Simulation summary

HISS gives Pd substituting for Ga in monoclinic gallium(III) oxide (Ga site with 6 O ligands, mean bond length 2.00 Å, net spin moment 1 μB when the charge is 0 and 2 μB when it is -1) (remark: the host also self-traps holes; such values missed their lab check) an emission linewidth at 0 K for hole capture by the -1 charge state of 0.58 eV.
ωB97M-V/SMD//B3LYP-D4 gives the aqueous cleavage of the Si-O bond of Si(OSiH3)(OH)2-OSiH3 (a cluster model of SiO2) by H3PO4 (6 further explicit waters, etchant at 1 mol/L, an alternative to the lowest path found, associative path) (remark: this method missed its lab check) a Δ‡G at 25 °C (greatest increase from the reactants or any preceding local minimum) of 75.4 kJ mol⁻¹.
CCSD(T)//ωB97X-D3(BJ) gives the gas-phase dissociative ionization e⁻ + BCl2(StBu) → BCl(StBu)⁺ + Cl + 2 e⁻ (remark: not checked against measurements) a thermochemical threshold at 0 K of 11.40 eV.
RPBE//rev-vdW-DF2 predicts that the reaction Ni(acac)2(g) + 6 Zn(C2H5)2(g) → Ni(s) + 6 Zn(g) + 15 C2H4(g) + 4 CO(g) + 7 H2(g) (acac: acetylacetonate) (remark: this method missed its lab check, putting depositions too far uphill) has a reaction energy from total electronic energies of 16.15 eV, a reaction free energy ΔG(T = 200 °C, p_i = 1 bar for each gas) of -2.17 eV, a reaction free energy ΔG(T = 300 °C, p_i = 1 bar for each gas) of -5.48 eV and a reaction free energy ΔG(T = 400 °C, p_i = 1 bar for each gas) of -8.78 eV.